Relaxed structures from a DFT study of Sn at the Σ3 (111)[1-10] symmetric tilt grain boundary in fcc Ir

They can include metastable forms and reference structures, such as a clean host or a free molecule. Learned potentials proposed many of the starting structures, and made any amorphous part.

A periodic cell (143 Ir and 1 Sn atoms), relaxed in r2SCAN with the first 12 atoms held:
144
Lattice="8.1564 -4.7091 0 8.1564 4.7091 0 0 0 26.646" pbc="T T T"
Ir 6.118 -3.532 0
Ir 8.836 -3.532 0
Ir 2.04 -1.177 0
Ir 4.758 -1.177 0
Ir 7.477 -1.177 0
Ir 10.196 -1.177 0
Ir 12.914 -1.177 0
Ir 3.399 1.177 0
Ir 6.117 1.177 0
Ir 8.836 1.177 0
Ir 11.555 1.177 0
Ir 7.477 3.532 0
Ir 6.117 -1.962 2.225
Ir 8.838 -1.963 2.226
Ir 11.556 -1.963 2.226
Ir 2.04 0.393 2.226
Ir 4.761 0.391 2.229
Ir 7.476 0.392 2.226
Ir 10.197 0.394 2.228
Ir 12.917 0.392 2.226
Ir 15.633 0.391 2.228
Ir 6.12 2.748 2.225
Ir 8.838 2.745 2.226
Ir 11.556 2.745 2.225
Ir 4.758 -2.747 4.432
Ir 7.477 -2.748 4.429
Ir 10.195 -2.747 4.435
Ir 0.679 -0.393 4.428
Ir 3.4 -0.392 4.429
Ir 6.12 -0.394 4.439
Ir 8.837 -0.392 4.429
Ir 11.555 -0.392 4.428
Ir 14.271 -0.394 4.439
Ir 4.758 1.961 4.429
Ir 7.477 1.962 4.432
Ir 10.195 1.965 4.439
Ir 7.469 -1.173 6.64
Ir 12.925 -1.173 6.639
Ir 10.197 3.52 6.64
Ir 6.121 -3.529 6.657
Ir 8.837 -3.533 6.653
Ir 4.754 -1.178 6.657
Ir 10.197 -1.177 6.653
Ir 3.4 1.176 6.652
Ir 6.116 1.18 6.657
Ir 8.836 1.173 6.657
Ir 11.558 1.173 6.657
Ir 7.482 3.532 6.657
Ir 8.817 -1.951 8.846
Ir 11.578 -1.95 8.845
Ir 2.04 0.367 8.845
Ir 7.483 -4.315 8.886
Ir 6.115 -1.96 8.878
Ir 4.755 0.394 8.886
Ir 7.474 0.393 8.878
Ir 10.197 0.386 8.886
Ir 12.919 0.393 8.879
Ir 6.122 2.748 8.879
Ir 8.838 2.743 8.879
Ir 11.556 2.742 8.879
Ir 4.759 -2.748 11.092
Ir 7.447 -2.747 11.094
Sn 10.197 -2.748 11.117
Ir 3.416 -0.421 11.095
Ir 6.12 -0.394 11.095
Ir 8.821 -0.367 11.094
Ir 11.574 -0.365 11.095
Ir 14.274 -0.394 11.095
Ir 4.791 1.961 11.095
Ir 7.479 1.961 11.092
Ir 10.197 1.962 11.095
Ir 8.821 4.286 11.095
Ir 6.117 -3.531 13.33
Ir 2.042 -1.172 13.33
Ir 4.761 -1.182 13.331
Ir 7.486 -1.183 13.329
Ir 12.911 -1.183 13.33
Ir 6.122 1.177 13.331
Ir 8.835 1.177 13.33
Ir 11.561 1.177 13.331
Ir 7.48 3.527 13.331
Ir 8.806 -3.552 13.366
Ir 10.198 -1.142 13.366
Ir 3.433 1.157 13.365
Ir 4.758 -2.748 15.563
Ir 7.474 -2.743 15.57
Ir 10.196 -2.747 15.551
Ir 3.397 -0.399 15.57
Ir 6.119 -0.393 15.566
Ir 8.831 -0.392 15.57
Ir 11.562 -0.392 15.569
Ir 14.275 -0.393 15.565
Ir 4.763 1.966 15.57
Ir 7.477 1.962 15.563
Ir 10.197 1.962 15.565
Ir 8.839 4.31 15.569
Ir 3.399 -1.963 17.772
Ir 6.118 -1.962 17.772
Ir 8.837 -1.963 17.77
Ir 11.555 -1.963 17.77
Ir 2.04 0.393 17.77
Ir 4.759 0.391 17.773
Ir 7.477 0.392 17.772
Ir 10.196 0.394 17.773
Ir 12.915 0.392 17.772
Ir 15.632 0.391 17.773
Ir 6.118 2.747 17.772
Ir 8.836 2.746 17.772
Ir 6.118 -3.532 19.993
Ir 8.837 -3.532 19.991
Ir 4.758 -1.179 19.992
Ir 7.478 -1.178 19.993
Ir 10.196 -1.178 19.991
Ir 12.916 -1.178 19.993
Ir 3.399 1.177 19.991
Ir 6.118 1.178 19.993
Ir 8.837 1.176 19.993
Ir 11.557 1.176 19.993
Ir 7.478 3.531 19.993
Ir 10.196 3.53 19.993
Ir 4.758 -2.748 22.212
Ir 7.478 -2.747 22.213
Ir 10.196 -2.748 22.212
Ir 0.68 -0.393 22.213
Ir 3.398 -0.392 22.213
Ir 6.117 -0.393 22.211
Ir 8.837 -0.394 22.213
Ir 11.555 -0.393 22.213
Ir 14.274 -0.393 22.212
Ir 4.757 1.962 22.213
Ir 7.477 1.962 22.212
Ir 10.196 1.962 22.212
Ir 7.476 -4.317 24.419
Ir 3.398 -1.962 24.419
Ir 6.117 -1.962 24.419
Ir 8.836 -1.962 24.419
Ir 11.554 -1.962 24.419
Ir 2.039 0.393 24.419
Ir 4.757 0.393 24.419
Ir 7.476 0.393 24.419
Ir 10.195 0.393 24.419
Ir 12.914 0.393 24.419
Ir 6.117 2.748 24.419
Ir 8.835 2.747 24.419

A periodic cell (143 Ir and 1 Sn atoms), relaxed in r2SCAN with the first 12 atoms held:
144
Lattice="8.1564 -4.7091 0 8.1564 4.7091 0 0 0 26.646" pbc="T T T"
Ir 6.118 -3.532 0
Ir 8.836 -3.532 0
Ir 2.04 -1.177 0
Ir 4.758 -1.177 0
Ir 7.477 -1.177 0
Ir 10.196 -1.177 0
Ir 12.914 -1.177 0
Ir 3.399 1.177 0
Ir 6.117 1.177 0
Ir 8.836 1.177 0
Ir 11.555 1.177 0
Ir 7.477 3.532 0
Ir 7.479 -4.316 2.225
Ir 3.399 -1.963 2.227
Ir 6.119 -1.963 2.227
Ir 8.837 -1.964 2.225
Ir 11.556 -1.962 2.227
Ir 2.039 0.393 2.225
Ir 4.759 0.392 2.227
Ir 7.478 0.392 2.227
Ir 10.196 0.391 2.227
Ir 12.915 0.392 2.227
Ir 6.119 2.747 2.227
Ir 8.837 2.747 2.227
Ir 4.758 -2.746 4.431
Ir 7.478 -2.748 4.434
Ir 10.196 -2.748 4.433
Ir 0.68 -0.392 4.433
Ir 3.401 -0.394 4.435
Ir 6.116 -0.393 4.431
Ir 8.837 -0.391 4.434
Ir 11.557 -0.392 4.431
Ir 14.273 -0.394 4.434
Ir 4.759 1.963 4.431
Ir 7.478 1.961 4.431
Ir 10.196 1.961 4.431
Ir 6.12 -3.533 6.65
Ir 8.838 -3.533 6.658
Ir 2.04 -1.177 6.65
Ir 4.761 -1.179 6.659
Ir 7.479 -1.178 6.65
Ir 10.196 -1.178 6.65
Ir 12.914 -1.179 6.659
Ir 3.399 1.176 6.65
Ir 6.119 1.177 6.652
Ir 8.838 1.179 6.659
Ir 11.556 1.176 6.652
Ir 7.478 3.532 6.65
Ir 7.478 -4.318 8.877
Ir 6.108 -1.957 8.858
Ir 8.838 -1.963 8.877
Ir 11.569 -1.956 8.858
Ir 2.042 0.391 8.877
Ir 4.756 0.396 8.876
Ir 7.476 0.388 8.876
Ir 10.2 0.387 8.877
Ir 12.918 0.396 8.876
Ir 6.124 2.745 8.876
Ir 8.838 2.732 8.858
Ir 11.552 2.747 8.876
Ir 4.757 -2.745 11.082
Ir 7.459 -2.737 11.064
Ir 10.216 -2.735 11.062
Ir 3.395 -0.391 11.09
Ir 6.116 -0.393 11.082
Ir 8.837 -0.398 11.089
Ir 11.558 -0.393 11.083
Ir 14.279 -0.391 11.089
Ir 4.76 1.964 11.084
Ir 7.478 1.96 11.083
Ir 10.195 1.959 11.084
Ir 8.836 4.293 11.062
Sn 8.84 -3.535 13.322
Ir 4.766 -1.181 13.323
Ir 12.912 -1.181 13.322
Ir 7.467 -1.141 13.322
Ir 10.212 -1.137 13.322
Ir 3.442 1.166 13.324
Ir 6.121 1.176 13.322
Ir 8.838 1.182 13.322
Ir 11.558 1.175 13.322
Ir 14.238 1.168 13.322
Ir 7.45 3.498 13.322
Ir 10.227 3.501 13.324
Ir 4.759 -2.746 15.562
Ir 7.459 -2.737 15.582
Ir 10.217 -2.736 15.582
Ir 3.397 -0.391 15.556
Ir 6.117 -0.393 15.562
Ir 8.838 -0.398 15.555
Ir 11.559 -0.393 15.562
Ir 14.28 -0.391 15.556
Ir 4.761 1.963 15.561
Ir 7.479 1.959 15.562
Ir 10.197 1.959 15.561
Ir 8.837 4.293 15.582
Ir 6.108 -1.957 17.788
Ir 8.837 -1.962 17.768
Ir 11.569 -1.956 17.787
Ir 2.041 0.391 17.768
Ir 4.757 0.396 17.769
Ir 7.475 0.388 17.769
Ir 10.199 0.387 17.769
Ir 12.918 0.396 17.769
Ir 15.634 0.391 17.768
Ir 6.124 2.747 17.769
Ir 8.838 2.732 17.787
Ir 11.551 2.746 17.769
Ir 6.12 -3.533 19.995
Ir 8.837 -3.533 19.987
Ir 2.041 -1.177 19.995
Ir 4.761 -1.179 19.986
Ir 7.479 -1.179 19.995
Ir 10.196 -1.178 19.995
Ir 12.914 -1.179 19.987
Ir 3.399 1.176 19.995
Ir 6.119 1.177 19.994
Ir 8.838 1.179 19.987
Ir 11.556 1.176 19.994
Ir 7.478 3.532 19.995
Ir 4.758 -2.746 22.214
Ir 7.479 -2.748 22.212
Ir 10.196 -2.748 22.212
Ir 0.681 -0.392 22.212
Ir 3.4 -0.394 22.21
Ir 6.117 -0.393 22.214
Ir 8.838 -0.391 22.211
Ir 11.557 -0.393 22.214
Ir 14.274 -0.394 22.211
Ir 4.76 1.963 22.214
Ir 7.478 1.96 22.214
Ir 10.196 1.96 22.214
Ir 7.478 -4.316 24.42
Ir 3.398 -1.962 24.419
Ir 6.117 -1.962 24.419
Ir 8.836 -1.963 24.421
Ir 11.555 -1.962 24.419
Ir 2.038 0.393 24.421
Ir 4.757 0.393 24.419
Ir 7.477 0.392 24.419
Ir 10.196 0.392 24.419
Ir 12.915 0.393 24.419
Ir 6.118 2.747 24.419
Ir 8.836 2.747 24.419

A slab (143 Ir and 1 Sn atoms), relaxed in r2SCAN with the first 12 atoms held:
144
Lattice="8.1564 -4.7091 0 8.1564 4.7091 0 0 0 37.32" pbc="T T F"
Ir 6.118 -3.532 19.77
Ir 8.836 -3.532 19.77
Ir 2.04 -1.178 19.77
Ir 4.759 -1.178 19.77
Ir 7.477 -1.178 19.77
Ir 10.196 -1.178 19.77
Ir 12.915 -1.178 19.77
Ir 3.399 1.177 19.77
Ir 6.118 1.177 19.77
Ir 8.837 1.177 19.77
Ir 11.556 1.177 19.77
Ir 7.477 3.531 19.77
Sn 8.832 -3.528 6.007
Ir 4.765 -1.18 6.504
Ir 12.902 -1.18 6.502
Ir 7.459 -1.125 6.497
Ir 10.207 -1.125 6.497
Ir 3.445 1.169 6.498
Ir 6.114 1.181 6.502
Ir 8.834 1.191 6.502
Ir 11.551 1.181 6.502
Ir 14.221 1.168 6.497
Ir 7.438 3.497 6.497
Ir 10.227 3.498 6.498
Ir 7.485 -2.751 8.663
Ir 10.181 -2.751 8.664
Ir 4.76 -2.737 8.683
Ir 0.677 -0.375 8.664
Ir 3.384 -0.383 8.662
Ir 6.11 -0.397 8.683
Ir 8.833 -0.402 8.662
Ir 11.557 -0.398 8.683
Ir 14.282 -0.383 8.662
Ir 4.751 1.973 8.682
Ir 7.483 1.965 8.683
Ir 10.184 1.964 8.682
Ir 7.475 -4.314 10.873
Ir 6.11 -1.957 10.892
Ir 8.834 -1.96 10.873
Ir 11.559 -1.956 10.892
Ir 2.037 0.395 10.874
Ir 4.752 0.401 10.879
Ir 7.471 0.389 10.88
Ir 10.197 0.388 10.879
Ir 12.915 0.401 10.88
Ir 6.123 2.749 10.879
Ir 8.835 2.742 10.892
Ir 11.545 2.749 10.879
Ir 6.118 -3.532 13.11
Ir 8.836 -3.531 13.101
Ir 2.039 -1.174 13.109
Ir 4.761 -1.178 13.099
Ir 7.478 -1.177 13.11
Ir 10.193 -1.177 13.11
Ir 12.91 -1.179 13.099
Ir 3.396 1.177 13.109
Ir 6.117 1.179 13.112
Ir 8.836 1.183 13.099
Ir 11.554 1.178 13.112
Ir 7.476 3.536 13.11
Ir 4.756 -2.745 15.332
Ir 7.477 -2.747 15.332
Ir 10.193 -2.747 15.332
Ir 0.678 -0.389 15.332
Ir 3.399 -0.392 15.329
Ir 6.115 -0.391 15.332
Ir 8.834 -0.388 15.329
Ir 11.553 -0.392 15.332
Ir 14.27 -0.392 15.329
Ir 4.756 1.964 15.332
Ir 7.476 1.964 15.332
Ir 10.194 1.964 15.332
Ir 7.476 -4.316 17.543
Ir 3.398 -1.961 17.54
Ir 6.117 -1.961 17.54
Ir 8.835 -1.962 17.543
Ir 11.554 -1.962 17.541
Ir 2.038 0.393 17.543
Ir 4.757 0.393 17.54
Ir 7.476 0.393 17.54
Ir 10.195 0.392 17.54
Ir 12.914 0.393 17.54
Ir 6.117 2.748 17.54
Ir 8.835 2.748 17.541
Ir 7.476 -4.316 22.001
Ir 3.397 -1.961 22.002
Ir 6.116 -1.961 22.002
Ir 8.835 -1.962 22.001
Ir 11.554 -1.961 22.002
Ir 2.037 0.394 22.001
Ir 4.757 0.393 22.002
Ir 7.475 0.393 22.001
Ir 10.194 0.393 22.001
Ir 12.913 0.393 22.001
Ir 6.116 2.748 22.002
Ir 8.835 2.748 22.002
Ir 4.757 -2.746 24.211
Ir 7.476 -2.746 24.211
Ir 10.194 -2.746 24.211
Ir 0.678 -0.391 24.211
Ir 3.397 -0.391 24.211
Ir 6.116 -0.391 24.211
Ir 8.835 -0.391 24.211
Ir 11.554 -0.392 24.211
Ir 14.273 -0.391 24.211
Ir 4.757 1.963 24.211
Ir 7.476 1.963 24.211
Ir 10.194 1.963 24.211
Ir 6.118 -3.532 26.442
Ir 8.837 -3.532 26.442
Ir 2.04 -1.177 26.442
Ir 4.758 -1.177 26.442
Ir 7.477 -1.177 26.442
Ir 10.196 -1.177 26.442
Ir 12.915 -1.177 26.442
Ir 3.399 1.178 26.442
Ir 6.118 1.177 26.442
Ir 8.837 1.177 26.442
Ir 11.556 1.177 26.442
Ir 7.477 3.532 26.442
Ir 7.476 -4.316 28.649
Ir 3.398 -1.961 28.649
Ir 6.117 -1.961 28.649
Ir 8.836 -1.961 28.649
Ir 11.554 -1.961 28.649
Ir 2.039 0.393 28.649
Ir 4.757 0.393 28.649
Ir 7.476 0.393 28.649
Ir 10.195 0.393 28.649
Ir 12.914 0.393 28.649
Ir 6.117 2.748 28.649
Ir 8.836 2.748 28.649
Ir 4.758 -2.746 30.82
Ir 7.476 -2.746 30.82
Ir 10.195 -2.746 30.82
Ir 0.68 -0.392 30.82
Ir 3.398 -0.392 30.82
Ir 6.117 -0.392 30.82
Ir 8.836 -0.392 30.82
Ir 11.555 -0.392 30.82
Ir 14.274 -0.392 30.82
Ir 4.758 1.963 30.82
Ir 7.477 1.963 30.82
Ir 10.195 1.963 30.82

A slab (144 Ir and 1 Sn atoms), relaxed in r2SCAN with the first 12 atoms held:
145
Lattice="8.1564 -4.7091 0 8.1564 4.7091 0 0 0 37.32" pbc="T T F"
Ir 6.118 -3.532 19.77
Ir 8.836 -3.532 19.77
Ir 2.04 -1.178 19.77
Ir 4.759 -1.178 19.77
Ir 7.477 -1.178 19.77
Ir 10.196 -1.178 19.77
Ir 12.915 -1.178 19.77
Ir 3.399 1.177 19.77
Ir 6.118 1.177 19.77
Ir 8.837 1.177 19.77
Ir 11.556 1.177 19.77
Ir 7.477 3.531 19.77
Sn 10.195 -2.748 4.315
Ir 8.78 -3.564 6.457
Ir 4.759 -1.185 6.502
Ir 7.465 -1.171 6.505
Ir 12.926 -1.17 6.505
Ir 10.195 -1.113 6.457
Ir 3.454 1.145 6.458
Ir 6.124 1.18 6.502
Ir 8.829 1.182 6.502
Ir 11.562 1.181 6.503
Ir 14.266 1.181 6.502
Ir 7.477 3.524 6.502
Ir 10.195 3.518 6.505
Ir 10.194 -2.746 8.65
Ir 4.757 -2.747 8.67
Ir 7.483 -2.74 8.677
Ir 0.687 -0.389 8.676
Ir 3.388 -0.389 8.676
Ir 6.115 -0.391 8.675
Ir 8.833 -0.402 8.677
Ir 11.556 -0.401 8.676
Ir 14.275 -0.391 8.674
Ir 4.75 1.969 8.676
Ir 7.476 1.963 8.67
Ir 10.195 1.961 8.674
Ir 7.478 -4.317 10.878
Ir 6.114 -1.959 10.884
Ir 8.836 -1.962 10.879
Ir 11.556 -1.962 10.879
Ir 2.039 0.391 10.879
Ir 4.757 0.393 10.878
Ir 7.472 0.394 10.884
Ir 10.196 0.391 10.878
Ir 12.919 0.394 10.884
Ir 6.122 2.75 10.884
Ir 8.837 2.742 10.884
Ir 11.554 2.742 10.884
Ir 6.118 -3.532 13.107
Ir 8.838 -3.532 13.109
Ir 2.04 -1.175 13.11
Ir 4.758 -1.178 13.107
Ir 7.48 -1.179 13.11
Ir 10.196 -1.179 13.109
Ir 12.912 -1.179 13.11
Ir 3.398 1.178 13.109
Ir 6.118 1.177 13.107
Ir 8.837 1.177 13.107
Ir 11.556 1.176 13.107
Ir 7.478 3.531 13.107
Ir 4.757 -2.747 15.332
Ir 7.476 -2.747 15.332
Ir 10.195 -2.747 15.334
Ir 0.679 -0.393 15.333
Ir 3.398 -0.393 15.332
Ir 6.118 -0.393 15.33
Ir 8.836 -0.392 15.332
Ir 11.555 -0.392 15.333
Ir 14.273 -0.393 15.329
Ir 4.758 1.962 15.332
Ir 7.476 1.962 15.332
Ir 10.195 1.963 15.329
Ir 7.477 -4.317 17.541
Ir 3.398 -1.962 17.541
Ir 6.117 -1.962 17.541
Ir 8.836 -1.963 17.544
Ir 11.554 -1.962 17.543
Ir 2.039 0.393 17.543
Ir 4.758 0.392 17.541
Ir 7.476 0.392 17.541
Ir 10.195 0.392 17.541
Ir 12.914 0.392 17.541
Ir 6.117 2.747 17.541
Ir 8.836 2.747 17.541
Ir 7.475 -4.316 22.001
Ir 3.396 -1.961 22.002
Ir 6.115 -1.961 22.002
Ir 8.834 -1.961 22.002
Ir 11.553 -1.961 22.002
Ir 2.037 0.394 22.001
Ir 4.756 0.394 22.001
Ir 7.474 0.394 22.002
Ir 10.194 0.393 22.001
Ir 12.912 0.394 22.002
Ir 6.115 2.748 22.002
Ir 8.834 2.748 22.002
Ir 4.756 -2.746 24.211
Ir 7.475 -2.746 24.211
Ir 10.193 -2.746 24.211
Ir 0.678 -0.391 24.211
Ir 3.396 -0.391 24.211
Ir 6.115 -0.391 24.211
Ir 8.834 -0.391 24.211
Ir 11.553 -0.391 24.211
Ir 14.272 -0.391 24.211
Ir 4.756 1.963 24.211
Ir 7.475 1.963 24.211
Ir 10.194 1.963 24.211
Ir 6.117 -3.532 26.442
Ir 8.836 -3.532 26.442
Ir 2.038 -1.177 26.442
Ir 4.757 -1.177 26.442
Ir 7.476 -1.177 26.442
Ir 10.195 -1.177 26.442
Ir 12.914 -1.177 26.442
Ir 3.398 1.177 26.442
Ir 6.117 1.177 26.442
Ir 8.835 1.177 26.442
Ir 11.554 1.177 26.442
Ir 7.476 3.532 26.442
Ir 7.475 -4.316 28.649
Ir 3.397 -1.961 28.649
Ir 6.115 -1.961 28.649
Ir 8.834 -1.961 28.649
Ir 11.553 -1.961 28.649
Ir 2.037 0.393 28.649
Ir 4.756 0.393 28.649
Ir 7.475 0.393 28.649
Ir 10.194 0.393 28.649
Ir 12.912 0.393 28.649
Ir 6.115 2.748 28.649
Ir 8.834 2.748 28.649
Ir 4.756 -2.746 30.82
Ir 7.475 -2.746 30.82
Ir 10.194 -2.746 30.82
Ir 0.678 -0.392 30.82
Ir 3.397 -0.392 30.82
Ir 6.116 -0.392 30.82
Ir 8.835 -0.391 30.82
Ir 11.553 -0.392 30.82
Ir 14.272 -0.392 30.82
Ir 4.756 1.963 30.82
Ir 7.475 1.963 30.82
Ir 10.194 1.963 30.82

A slab (144 Ir and 1 Sn atoms), relaxed in r2SCAN with the first 12 atoms held:
145
Lattice="8.1564 -4.7091 0 8.1564 4.7091 0 0 0 37.32" pbc="T T F"
Ir 6.118 -3.532 19.77
Ir 8.836 -3.532 19.77
Ir 2.04 -1.178 19.77
Ir 4.759 -1.178 19.77
Ir 7.477 -1.178 19.77
Ir 10.196 -1.178 19.77
Ir 12.915 -1.178 19.77
Ir 3.399 1.177 19.77
Ir 6.118 1.177 19.77
Ir 8.837 1.177 19.77
Ir 11.556 1.177 19.77
Ir 7.477 3.531 19.77
Ir 6.117 -3.532 6.501
Ir 8.836 -3.532 6.501
Ir 2.039 -1.178 6.501
Ir 4.758 -1.178 6.501
Ir 7.477 -1.178 6.501
Ir 10.196 -1.178 6.501
Ir 12.915 -1.178 6.501
Ir 3.399 1.177 6.501
Ir 6.118 1.177 6.501
Ir 8.836 1.177 6.501
Ir 11.555 1.177 6.501
Ir 7.477 3.531 6.501
Ir 4.758 -2.747 8.671
Ir 7.477 -2.747 8.671
Ir 10.196 -2.747 8.671
Ir 0.68 -0.393 8.671
Ir 3.398 -0.393 8.671
Ir 6.117 -0.393 8.672
Ir 8.836 -0.393 8.671
Ir 11.555 -0.392 8.671
Ir 14.274 -0.393 8.671
Ir 4.758 1.962 8.671
Ir 7.477 1.962 8.671
Ir 10.196 1.962 8.671
Ir 7.477 -4.317 10.879
Ir 3.399 -1.963 10.879
Ir 6.118 -1.963 10.879
Ir 8.837 -1.963 10.879
Ir 11.556 -1.963 10.879
Ir 2.04 0.392 10.879
Ir 4.759 0.392 10.879
Ir 7.477 0.392 10.879
Ir 10.196 0.392 10.879
Ir 12.915 0.392 10.879
Ir 6.118 2.746 10.879
Ir 8.837 2.747 10.879
Ir 6.118 -3.533 13.108
Ir 8.837 -3.533 13.107
Ir 2.04 -1.178 13.108
Ir 4.759 -1.178 13.108
Ir 7.478 -1.178 13.107
Ir 10.197 -1.178 13.108
Ir 12.915 -1.178 13.108
Ir 3.399 1.177 13.107
Ir 6.118 1.177 13.108
Ir 8.837 1.177 13.108
Ir 11.556 1.177 13.107
Ir 7.478 3.531 13.107
Ir 4.758 -2.747 15.331
Ir 7.477 -2.747 15.331
Ir 10.196 -2.747 15.331
Ir 0.68 -0.392 15.331
Ir 3.398 -0.392 15.331
Ir 6.117 -0.392 15.331
Ir 8.836 -0.393 15.331
Ir 11.555 -0.393 15.331
Ir 14.274 -0.393 15.331
Ir 4.758 1.962 15.331
Ir 7.476 1.962 15.331
Ir 10.196 1.962 15.331
Ir 7.477 -4.317 17.542
Ir 3.398 -1.962 17.541
Ir 6.117 -1.962 17.541
Ir 8.836 -1.962 17.541
Ir 11.555 -1.963 17.541
Ir 2.039 0.393 17.541
Ir 4.757 0.393 17.541
Ir 7.477 0.392 17.542
Ir 10.195 0.392 17.542
Ir 12.914 0.392 17.542
Ir 6.117 2.747 17.541
Ir 8.836 2.747 17.542
Ir 3.396 -1.96 22
Ir 6.116 -1.961 22.002
Ir 8.835 -1.961 22.001
Ir 11.553 -1.96 22.002
Ir 2.036 0.393 22.002
Ir 4.756 0.393 22.002
Ir 7.475 0.393 22.002
Ir 10.193 0.395 22.002
Ir 12.912 0.395 22.002
Ir 15.63 0.393 22.002
Ir 6.114 2.748 22
Ir 8.833 2.748 22.002
Ir 4.756 -2.745 24.209
Ir 7.476 -2.747 24.209
Ir 10.195 -2.747 24.212
Ir 3.396 -0.389 24.212
Ir 6.117 -0.392 24.214
Ir 8.835 -0.392 24.209
Ir 11.553 -0.389 24.214
Ir 14.27 -0.392 24.209
Ir 4.754 1.962 24.212
Ir 7.473 1.963 24.209
Ir 10.194 1.965 24.209
Ir 8.832 4.317 24.214
Ir 6.117 -3.532 26.442
Ir 8.835 -3.531 26.441
Ir 4.757 -1.179 26.44
Ir 7.469 -1.173 26.434
Ir 10.194 -1.177 26.441
Ir 12.915 -1.177 26.441
Ir 6.118 1.179 26.44
Ir 8.836 1.178 26.442
Ir 11.554 1.17 26.434
Ir 7.482 3.536 26.434
Ir 10.195 3.531 26.441
Ir 3.398 1.177 26.454
Ir 8.827 -1.957 28.622
Ir 11.553 2.74 28.624
Ir 6.122 2.752 28.624
Ir 7.48 -4.315 28.651
Ir 6.112 -1.956 28.651
Ir 11.552 -1.971 28.668
Ir 2.045 0.399 28.668
Ir 4.747 0.399 28.668
Ir 7.469 0.394 28.651
Ir 10.196 0.388 28.651
Ir 12.909 0.389 28.652
Ir 8.836 2.753 28.652
Ir 4.757 -2.747 30.814
Ir 7.474 -2.747 30.814
Ir 6.137 -0.404 30.826
Ir 8.834 -0.39 30.814
Ir 11.553 -0.368 30.826
Ir 14.273 -0.39 30.813
Ir 7.476 1.963 30.814
Ir 10.193 1.962 30.813
Ir 8.814 4.306 30.826
Ir 10.168 -2.731 30.869
Ir 3.397 -0.422 30.869
Ir 4.783 1.978 30.869
Sn 3.394 1.18 33.04
